DFT results

Q: What does r²SCAN+D3(BJ)-ATM give for a (100) slab of Ti2WB2 (titanium tungsten boride) (P4/mbm) (9.0 Å film)?
A: The work function Φ is 3.89 eV.

Task: estimate the GGA-PBEsol result for a (100)-oriented intermetallic Au2Ag2SnBi surface (I4mm) (4.1 Å film).
Answer: work function Φ 3.84 eV

Q: What does HSE12 give for a (11-20) slab of PtNi2Si3 (platinum nickel silicide) (R3m) (3.7 Å film) (remark: doubtful: the cells may differ in a second way, such as a distortion that only some of them made, so their differences needn't come from the stated change)?
A: The work function Φ is 4.97 eV.

Task: estimate the optPBE-vdW result for a (110)-oriented intermetallic Y4RuPt3 surface (P4/mmm) (9.7 Å film).
Answer: work function Φ 3.60 eV